Calculated properties

At the DFT-PBEsol level, Cd2MgSTe2 (space group Imm2, orthorhombic) shows a theoretical smallest direct gap of 0.914 eV.
According to DFT-HSE06, LaLuCu2O2Se2 (space group P4mm, tetragonal) (ε_biax = +1% in the (100) plane) has a theoretical smallest direct gap of 2.028 eV.
According to r2SCAN+D3(BJ)-ATM, HfTiSi2O8 (space group C222, orthorhombic) (uniaxially strained by -2.25% along [010], zero transverse strain) has a theoretical smallest direct gap of 2.837 eV.
According to HSE06+D3, PSeCl (space group P3m1, trigonal) has a theoretical smallest direct gap of 1.662 eV.
According to DFT-PBEsol, In2S2Te (space group I41md) has a theoretical smallest direct gap of 1.560 eV.
According to DFT-r2SCAN, InAl3P3Sb (space group Amm2, orthorhombic) (at the lattice parameters of GaAl3P3Sb) (remark: doubtful: the gap is so narrow that the bands may be crossed or inverted) has a theoretical smallest direct gap of 0.360 eV.
According to DFT (LDA), zincblende AlSb (uniaxial [110] strain of +1%) has a theoretical smallest direct gap of 1.175 eV. Experiment gives unstrained AlSb (zincblende, F-43m) a smallest direct gap of 2.22 eV (298 K, electroreflectance).
At the evGW0@PBEsol level, Li3NbO4 (space group I4/mmm, tetragonal) (at 3 GPa) shows a theoretical smallest direct gap of 3.222 eV.
At the DFT-HSE06 level, ordered Si0.5Ge0.5 (space group P63mc, hexagonal) (+1% biaxial strain in (10-10), no Poisson relaxation) shows a theoretical smallest direct gap of 1.240 eV, an energy difference ΔE with respect to the unstrained lattice of 2.823 meV per atom and an average in-plane stress (σ_xx + σ_yy)/2 (tensile > 0) of 2.079 GPa.
According to DFT-PBEsol, RbCa2Cl5 (space group Immm) (+3.6% shear strain between [010] and [100]) has a theoretical smallest direct gap of 4.809 eV.
According to DFT (LDA), KNa2Sb (space group Fm-3m, cubic) (ε_biax = -0.8% in the (001) plane) has a theoretical smallest direct gap of 0.956 eV. Measurements on KNa2Sb (cubic, Fm-3m) find a band gap of 1.0 eV (p-type photocathode).
At the DD-RSH-CAM level, TeO3 (space group Pnna, orthorhombic) shows a theoretical smallest direct gap of 4.843 eV.
According to DFT-HSE06, NaCaLaBr6 (space group P3, trigonal) has a theoretical smallest direct gap of 5.071 eV.
According to DFT (LDA), MgSnAs2 (space group Pna21, orthorhombic) has a theoretical smallest direct gap of 0.589 eV.
At the r2SCAN+D3(BJ)-ATM level, Li2O (space group Fm-3m) (+0.8% biaxial strain in the (110) plane) shows a theoretical smallest direct gap of 6.224 eV.
At the DFT-HSE06 level, Rb3In2I5 (space group C2/m, monoclinic) shows a theoretical smallest direct gap of 3.247 eV.
According to DFT-r2SCAN, Ca2Cd2AsS2Cl (space group Imm2, orthorhombic) (at the lattice parameters of Ca2Mg2AsS2Cl) has a theoretical smallest direct gap of 1.236 eV.
At the DD-r2SCANH level, SiF4 (space group I-43m) (at 6 GPa) shows a theoretical smallest direct gap of 15.85 eV.
At the DD-r2SCANH level, Cs2MgPbSe4 (space group I-42m, tetragonal) shows a theoretical smallest direct gap of 2.724 eV.
At the HSE12 level, Ga2STe2 (space group Imm2, orthorhombic) (at 4 GPa) shows a theoretical smallest direct gap of 2.586 eV.
According to DFT-PBEsol, Sr2ZnAsBi (space group P21/m, monoclinic) (remark: doubtful: the gap is so narrow that the bands may be crossed or inverted) has a theoretical smallest direct gap of 0.083 eV.
At the DFT-HSE06 level, BaCu2P4 (space group Fddd) shows a theoretical smallest direct gap of 1.128 eV.
At the r2SCANh level, RbKPdBr4 (space group Pmmm, orthorhombic) (applied [001]–[100] shear of +3.38%) shows a theoretical smallest direct gap of 2.321 eV.
According to evGW0@PBEsol, ZnAl2SiN4 (space group I-42m) has a theoretical smallest direct gap of 4.921 eV.